Calculated properties

* PtCuAg in F-43m: revPBE E_f 0.3 eV/atom
* Ga2SbP in P-4m2: GGA-PBEsol mean atomic volume 24 Å³/atom
* Ga3P2Sb in I-4m2: PET-OMAD-S (machine-learned potential) C44 46.22 GPa, Poisson's ratio (Voigt–Reuss–Hill average) 0.269, empirically estimated Vickers hardness 5.402 GPa, speed of sound (longitudinal, polycrystalline) 4.856 km s⁻¹, polycrystalline transverse sound velocity 2.729 km s⁻¹, Θ_D (elastic) 319.6 K
* HfSiC2 in P3m1, at 2 GPa: GGA-PBEsol mean atomic volume 13 Å³/atom